Calculated properties

SCAN+rVV10 predicts that Fe₇Si in #139 has a near-Fermi-level density of states (DOS, window half-width ≈ 0.2 eV) of 0.669 states/eV per atom, a spin polarization ratio near the Fermi energy of -44.89 % and a maximum site-projected spin moment of 2.501 μB.
AM05 predicts that AgCu₄S₄ in #164 has a near-Fermi-level density of states (DOS, window half-width ≈ 0.2 eV) of 0.249 states/eV per atom.
AM05 predicts that Ag3Co3Al in R3m (no spin) has a near-Fermi-level density of states (DOS, window half-width ≈ 0.2 eV) of 1.359 states/eV per atom.
DFT-PBEsol predicts that In₃PSb₂ in #123 has a near-Fermi-level density of states (DOS, window half-width ≈ 0.2 eV) of 0.525 states/eV per atom.
DFT-PBEsol gives CdBi₂ in #164 a near-Fermi-level density of states (DOS, window half-width ≈ 0.2 eV) of 0.465 states/eV per atom and a mean Fermi speed of 7.664 10⁵ m/s.
GAM predicts that In₄AlN₄Sb in #44 has a near-Fermi-level density of states (DOS, window half-width ≈ 0.2 eV) of 0.128 states/eV per atom.
DFT (LDA) gives Cu₃BiTe₄ in #215 a near-Fermi-level density of states (DOS, window half-width ≈ 0.2 eV) of 0.570 states/eV per atom.
DFT-r2SCAN predicts that Cd₃Sn₂S₂Te₃ in #160 (in the unit cell of Mg₃Sn₂S₂Te₃) has a near-Fermi-level density of states (DOS, window half-width ≈ 0.2 eV) of 0.170 states/eV per atom.
In experiments on ZrFe2 (Fd-3m), the ordered moment is 1.56 μB (MgCu2 type, for Fe). HISS predicts that C15 ZrFe2 in Fd-3m has a near-Fermi-level density of states (DOS, window half-width ≈ 0.2 eV) of 0.379 states/eV per atom, a spin polarization ratio near the Fermi energy of 50.12 % and a maximum site-projected spin moment of 2.936 μB.
BEEF-vdW gives Co₄PdPt in #8 a near-Fermi-level density of states (DOS, window half-width ≈ 0.2 eV) of 1.010 states/eV per atom, a spin polarization ratio near the Fermi energy of -73.47 % and a maximum site-projected spin moment of 1.819 μB.
rVV10 predicts that FeNbF₆ in #225 (6 GPa) has a near-Fermi-level density of states (DOS, window half-width ≈ 0.2 eV) of 0.585 states/eV per atom, a spin polarization ratio near the Fermi energy of -100 % and a maximum site-projected spin moment of 3.453 μB.
r2SCAN+SOC predicts that SrAgZn in P-62m has a near-Fermi-level density of states (DOS, window half-width ≈ 0.2 eV) of 0.650 states/eV per atom.